Computed values

Formula, Symmetry, Case, Theory, Remark, Result
SiO2 on 3C-SiC(001), -, mean line of the regular Si atoms inside the 3C-SiC in a stack, r²SCAN ΔSCF on HSE06 geometries, one small model of the interface, "core-level Si 2p binding energy (from the valence band maximum of 3C-SiC, calibrated to one measured line) 99.51 eV"
ZrNi2Si2, I4/mmm, "averaged over orientations, single crystal with fully diffuse surfaces", r²SCAN + a Boltzmann size-effect model, not checked against measurements; its bulk resistivity comes from a calculation that missed its lab check, square-wire resistivity at 295 K (5 nm wide) 33.9 μΩ cm; square-wire resistivity at 295 K (10 nm wide) 23.5 μΩ cm; square-wire resistivity at 295 K (20 nm wide) 18.3 μΩ cm; square-wire resistivity at 295 K (50 nm wide) 15.2 μΩ cm
gas-phase dissociative electron attachment e⁻ + W(CO)4(NCMe) → W(CO)3(NCMe)⁻ + CO, -, NCMe: acetonitrile, PBE0-D3(BJ)//ωB97X-D3(BJ), not checked against measurements, thermochemical threshold energy at 0 K 0.29 eV
Ni2Al3, P-3m1, "point defect H_i, most stable site, H next to 1 Ni and 1 Al, H taken from H2 gas", RPBE on rescaled r²SCAN geometries, not checked against measurements, solution energy (without zero-point energy) 0.50 eV; solution energy (with zero-point energy from r2SCAN) 0.57 eV
the gas-phase dissociative ionization e⁻ + IrCp(CO)(py) → IrCp(CO)⁺ + pyridine + 2 e⁻, -, py: pyridine, ωB97M-V//ωB97X-D3(BJ), not checked against measurements, thermochemical threshold energy at 0 K 8.66 eV
gaseous SnClBr, -, name: bromochlorotin, ωB97M-V//ωB97X-D3(BJ), not checked against measurements, vertical ionization energy 9.90 eV; adiabatic ionization energy 9.69 eV; vertical electron affinity 1.43 eV; adiabatic electron affinity 1.67 eV; anion vertical detachment energy 1.81 eV
amorphous In-Ga-Zn oxide (In:Ga:Zn = 3:1:1), -, "In atom (bonded to 6 O; 3.66 Å from the defect) at an O vacancy holding two H (charge 0; as two H on metals; the missing O was bonded to 3 In and 1 Ga; nearest metals Ga at 1.8 Å, In at 2.3 Å, In at 2.7 Å, In at 2.7 Å and In at 3.4 Å)", r2SCAN meta-GGA, not checked against measurements; a learned potential made the glass; with the core hole its sign may differ, initial-state In 1s binding-energy shift (relative to its element's mean in the defect-free film) -0.26 eV; initial-state In 1s binding-energy shift (relative to the same atom without the defect) -0.23 eV
Zr(BH4)4(s), -, "molecular crystal, space group P-43m, 1 formula unit per primitive cell", r²SCAN-D4//rev-vdW-DF2, the same calculation in rev-vdW-DF2 missed its lab check on differences between like compounds; the crystal has an imaginary mode, static sublimation energy (no vibrations) 45.1 kJ/mol; sublimation enthalpy at 298 K 40.9 kJ/mol; D4 dispersion part of the static sublimation energy 32.7 kJ/mol
the gas-phase dissociative ionization e⁻ + HSCH2CH2SH → HSCH2CH2S⁺ (rearranged) + H + 2 e⁻, -, "parent molecule: 1,2-ethanedithiol", B2GP-PLYP-D3(BJ)//ωB97X-D3(BJ), not checked against measurements, thermochemical threshold energy at 0 K 10.21 eV
TiSi2, Cmcm, "point defect F_i, most stable site, F taken from F2 gas", r²SCAN+rVV10 on rescaled r²SCAN geometries, not checked against measurements, solution energy (without zero-point energy) 0.31 eV; solution energy (with zero-point energy from r2SCAN) 0.35 eV
Ca3Al2Ge2, Immm, "r2SCAN structure, axes a < b < c", HSE06 hybrid DFT, -, ballistic conductance per area (across the (111) plane) 0.249 ×10¹⁵ S/m²
SiC, P63mc, "C-site S at the C-core 90° partial (Shockley type, basal plane), 4H polytype, Burgers vector 1/3⟨1-100⟩, line along ⟨11-20⟩, glide plane (0001), core structure: glide set, with the double-period reconstruction, one defect per 12.3 Å of line", HSE06 on r²SCAN geometries, "the same calculation in r2SCAN missed its lab check in Si; the clean core has a lower form, which was corrected for", "binding energy to the dislocation (positive if they attract, Fermi level at mid-gap, charge +1 at the core and +2 in the bulk) 1.31 eV; binding energy to the dislocation (positive if they attract, charge +2) 0.97 eV; binding energy to the dislocation (positive if they attract, charge +1) 2.33 eV; binding energy to the dislocation (positive if they attract, charge 0) 3.23 eV"
periodic (110) heterostructure of alternating SrTiO3 and BaTiO3 perovskite layers, -, "1 and 1 cation planes in turn, stress-free, space group Pm, pseudocubic axes a ≤ b, single domain at 0 K and fixed strain", DFT (PBEsol), "the same calculation in r2SCAN+rVV10 missed its lab check; the cell is polar, so this may be a frozen ferroelectric's response; omits the quantum motion that keeps real SrTiO3 non-polar", "permittivity between fields of ±1 MV/cm (normal to the layers) 74.7; polarization induced by 1 MV/cm (normal to the layers, in the stiffer sense) 4.98 μC/cm²; energy density stored at 1 MV/cm (normal to the layers, in the stiffer sense) 2.37 J/cm³; polarization induced by 1 MV/cm (normal to the layers, in the softer sense) 8.08 μC/cm²; energy density stored at 1 MV/cm (normal to the layers, in the softer sense) 4.58 J/cm³"
gaseous MnF4, -, name: manganese tetrafluoride, binary-encounter-Bethe (BEB) theory on Hartree-Fock orbitals with an ωB97M-V threshold, not checked against measurements; its ionization threshold is unsure; Hartree-Fock's electronic state may differ from DFT's, peak total electron-impact ionization cross section 6.23 Å²; electron energy at the peak of the ionization cross section 132 eV
polar orthorhombic (Pca21) HfO2 with Ca on 3.12% of the cation sites and compensating vacancies on 1.56% of the O sites, -, "(111) film at -2% biaxial strain, one quasi-random Hf31CaO63 cell, uniform polarization reversal through the tetragonal structure", r2SCAN meta-GGA, "the same calculation in r2SCAN+rVV10 missed its lab check; the tetragonal structure is no minimum here, so the path may pass by others; real films switch at far lower fields", intrinsic coercive field from the path's steepest slope (forward) 12.7 MV/cm; intrinsic coercive field from the path's steepest slope (backward) 9.3 MV/cm
clean Cu(111), -, "tricarbonyl(trimethylenemethane)ruthenium adsorbed on a full inhibitor layer of 2,2,6,6-tetramethyl-3,5-heptanedione (enol) (bound by Hthd → C11H19O2* + ½ H2; 1.3 per nm²), less one molecule per cell,, 1.48 nm² cell, gas at 10 Pa", transition-state theory on rev-vdW-DF2//r²SCAN+rVV10, "not checked against measurements; the inhibitors move aside, over an unknown barrier; with estimated vibrations", "log10 of the equilibrium fractional coverage by the intact molecule, ignoring reactions (250 °C) -6.5"
a free-standing (100) film of 8 cation layers cut from tetragonal (P42/nmc) Hf0.5Zr0.5O2, -, "indexed on a 3.6 × 3.6 × 5.2 Å cell, Hf and Zr in alternate planes, with 2 H2O taken up on each face per 37 Å² cell", r²SCAN+rVV10, not checked against measurements, energy relative to the bulk monoclinic (P21/c) phase and free H2O at 0 K 172.6 meV per cation; energy of the crystal that it was cut from relative to the bulk monoclinic (P21/c) phase 94.5 meV per cation
the gas-phase dissociation InH2(OH) → InH2 + OH, -, -, ωB97M-V//ωB97X-D3(BJ), not checked against measurements, bond dissociation energy at 0 K 3.93 eV
Ir(111) whose terrace holds 1.0 F atoms per nm², -, "etch step *IrF4 + *F → IrF5(g) (the Ir is an adatom, and takes F from the terrace), 1.02 nm² cell", r²SCAN+rVV10, not checked against measurements; other bonds change too, "reaction energy (to the adsorbed products, before desorption) 0.28 eV"
gas-phase dissociative ionization e⁻ + nPrCHO → nPr + HCO⁺ + 2 e⁻, -, parent molecule: butanal, PBE0-D3(BJ)//ωB97X-D3(BJ), -, thermochemical threshold energy at 0 K 11.88 eV
organosilicate glass (SiCOH) with one methyl group to each Si (modelled as Si22C22O33H66), -, "reaction Si-CH3 + H2O → Si-OH + CH4 of one molecule with one Si-CH3 bond, at one 1.85 Å bond picked for a low transition state, with the attacked Si bonded to 2 O and 2 C, and the leaving C to 3 H and 1 Si at angles of 111°, 111° and 113° to the bond", r²SCAN+rVV10, this method missed its lab check on reaction energies; the glass is a bond-switching model, "reaction energy (from the free gas and the empty glass, with the by-product removed to the gas, negative if favourable) -1.19 eV"
Ni-terminated δ-Ni2Si(100) with Hf substituted for one Ni atom 0.7 Å below the surface, -, axes b < a < c, r²SCAN+rVV10 on rescaled rev-vdW-DF2 geometries, the same calculation in rev-vdW-DF2 missed its lab check on pure metals; the clean slab may be magnetic, "substitution energy (Hf taken from solid Hf, Ni returned to ferromagnetic solid Ni) 0.54 eV"
Pca2₁ ZrO2 with Ga on 6.25% and Nb on 6.25% of the cation sites, -, "stress-free, one quasi-random Zr28Ga2Nb2O64 cell, uniform polarization reversal with oxygen crossing the cation planes, through Pbcm", DFT-LDA, not checked against measurements, "switching barrier 119.5 meV per formula unit; energy of the reversed state relative to the start, with the dopants left in place 3.6 meV per formula unit; spontaneous polarization (half the charge switched along c) 70.8 μC/cm²"
gas-phase dissociative ionization e⁻ + IrCp(C2H4)(CO) → IrCp(C2H4)⁺ + CO + 2 e⁻, -, -, PBE0-D3(BJ)//ωB97X-D3(BJ), not checked against measurements, thermochemical threshold energy at 0 K 9.60 eV